Simulation summary

formula; system; method; remark; result
layered hexagonal polymorph of AlN (kept unbuckled) with scandium on 41.7% of all metal sites (those of one basal plane filled before the adjacent plane is started); Al₂₈Sc₂₀N₄₈ supercell, zero stress; HSE06 on r²SCAN+rVV10 geometries; not checked against measurements; relative energy with respect to the wurtzite phase 6.9 meV per formula unit
the aqueous cleavage of the Al-Sb bond of Al(OH)2(H2O)-SbH2 (a cluster model of AlSb) by HBr; 3 further explicit waters, etchant at 1 mol/L, its parts already together, a path on which the metal first binds the new group; PBE0-D3(BJ)/SMD//B3LYP-D4; "this method missed its lab check; the change with temperature is unreliable; the metal has fewer neighbors than in many solids, so may react far more easily than its film; the metal may hold too few waters; ωB97M-V's barriers on metals are below measured ones"; log10 of the pseudo-first-order Eyring rate constant per bond in s⁻¹ at 80 °C and 1 mol/L preassociated etchant 6.3